Calculations on an O atom (neighbours Ga at 1.84 Å (which has 4 O), Zn at 1.95 Å (4 O), In at 2.07 Å (5 O)) in amorphous form of InGaZnO₄ (quenched structure 2, no defects, broadening of 1 eV, energy axis shifted so the ZnO peak matches experiment) with r2SCAN with a full core hole (remark: not checked against measurements; a learned potential made the glass) yield a cross section at the 1st of 4 maxima in the O K-edge NEXAFS spectrum of 0.82 Mb, a cross section at the 2nd of 4 maxima in the O K-edge NEXAFS of 1.02 Mb, a photoabsorption cross-section σ at the 3rd of 4 O K-edge peaks of 0.41 Mb and an absolute height of the 4th of 4 oxygen K-edge XAS peaks of 0.47 Mb.